Computed values

## VTi$_2$GaO$_8$(0 1 0) (#13)
HSE06, with the vacuum from r2SCAN+rVV10 results
electron affinity by HSE06 at the most stable face: 5.63 eV

## HfLi$_2$Cl$_6$(0001) (#162)
HSE06, with the vacuum from r2SCAN+rVV10 results
electron affinity by HSE06 at the most stable face: 4.02 eV

## TiDyO$_3$Cl(0 0 1) (#12)
HSE06, with the vacuum from r2SCAN+rVV10 results
remark: 4f levels left out
electron affinity by HSE06 at the most stable face: 3.54 eV

## LiAgF6 (R-3), (01-12) surface
HSE06, with the vacuum from r2SCAN+rVV10 results
electron affinity by HSE06 at the most stable face: 8.36 eV

## BiSb$_3$O$_{20}$As$_4$(1 0 0) (#1)
HSE06, with the vacuum from r2SCAN+rVV10 results
electron affinity by HSE06 at the most stable face: 6.19 eV

## SbAsO$_5$(1 0 0) (#5)
HSE06, with the vacuum from r2SCAN+rVV10 results
electron affinity by HSE06 at the most stable face: 6.37 eV

## Sn$_3$SbI$_5$Cl$_4$(0 0 1) (#2)
HSE06, with the vacuum from r2SCAN+rVV10 results
electron affinity by HSE06 at the most stable face: 3.48 eV